Bis(1-dimethylamino-2-propoxo)copper adsorbed on a full inhibitor layer of (dimethylamino)trimethylsilane (bound by SiMe3(NMe2) + H* → SiC3H9* + C2H7N; 2.8 per nm²), less one molecule per cell, on amorphous SiO2 with 4.1 OH per nm² (1.45 nm² cell) was studied in rev-vdW-DF2//r2SCAN+rVV10 (remark: not checked against measurements; one patch of a glass that a learned potential made; the slab has a lower form), where its adsorption energy of the intact molecule, negative when bound equals -0.97 eV.
Tricarbonyl(trimethylenemethane)ruthenium adsorbed on a full inhibitor layer of (dimethylamino)trimethylsilane (bound by SiMe3(NMe2) + H* → SiC3H9* + C2H7N; 3.1 per nm²), less one molecule per cell, on OH-covered m-HfO₂(1̄11) (terminal hydroxyls: 2.3 nm⁻², bridging hydroxyls: 2.3 nm⁻²) (1.31 nm² periodic slab model) was studied in transition-state theory on ωB97M-V//r2SCAN+rVV10 (remark: not checked against measurements; the reference layer relaxed to a lower form; with estimated vibrations), where its log10 of the first-order rate constant for molecular desorption in s⁻¹ at 150 °C equals 11.3 and its log10 of the first-order rate constant for molecular desorption in s⁻¹ at 250 °C equals 12.9.
Within rev-vdW-DF2//r2SCAN+rVV10, the reaction RuCpEt(CO)2 → C9H9O2Ru* + H* (by C-H scission, with the H going to the surface's N; RuCpEt(CO)2 = dicarbonyl(cyclopentadienyl)(ethyl)ruthenium) on bare TiN(100) (1.16 nm² cell) (remark: not checked against measurements) is found to have a reaction energy from the separated reactants to the adsorbed products of -0.16 eV.
The reaction [C4H9S]* + MoO2Br2 → Br* + [C4H9S]MoO2Br* at a full inhibitor layer of butanethiol (bound by BuSH → C4H9S* + ½ H2; 6.1 per nm²), less one molecule per cell, on pristine W(110) (at a gas pressure of 10 Pa, in a 1.48 nm² simulation cell) was studied in transition-state theory on r2SCAN+rVV10 (remark: not checked against measurements; from a constrained structure, not a true saddle; the adsorbed precursor is ionized, so this holds only at about one per cell; the reference layer relaxed to a lower form; the top may be a constrained point on the way into the layer; with estimated vibrations), where its log10 of the net rate per site in s⁻¹ at 250 °C, for this reaction in the absence of competing ones equals 3.1, its log10 of the net rate per site in s⁻¹ at 400 °C, for this reaction in the absence of competing ones equals 2.1 and its log10 of the net rate per site in s⁻¹ at 550 °C, for this reaction in the absence of competing ones equals 1.6.